Q: What does DFT (PBEsol) give for ZrAgZn4 (F-43m) (remark: without LO-TO splitting)?
A: The highest-frequency Γ mode without LO–TO splitting is 289 1/cm.

Q: What does DFT (PBEsol) give for trigonal W2AgCuAl8 (P312) (remark: without LO-TO splitting)?
A: The highest-frequency Γ mode without LO–TO splitting is 380 1/cm.